Calculated properties

Cu$_6$In$_2$N [Fm$\bar{3}$m, No. 225]; hybrid DFT (HSE06) (remark: doubtful); density of states within about 0.2 eV of the Fermi level: 0.275 states/eV per atom